- HfZrO4 [Pc], N on O's site, polar orthorhombic phase, Hf and Zr in alternate (001) planes, charge +2, spin 1/2, on the O site with 2 Hf and 1 Zr at a mean 2.11 Å, about C1 symmetry, nucleus: Zr with 7 O at 2.02 to 2.45 Å, 3.25 Å from the atom with the most spin: DD-PBE0 on HSE06 geometries (remark: the isotropic part is numerically unsure by about 3 MHz; the isotropic part lacks core polarization) a_iso(⁹¹Zr) -13.6 MHz
- monoclinic ZrO2, interstitial oxygen (O_i), charge -1, spin 1/2, about C1 symmetry, nucleus: Zr with 8 O at 2.06 to 2.37 Å, 2.36 Å from the atom with the most spin: PBEsol on HSE06 geometries (remark: this charge is never the stable one; the isotropic part is numerically unsure by about 3 MHz; the isotropic part lacks core polarization) a_iso(⁹¹Zr) 3.91 MHz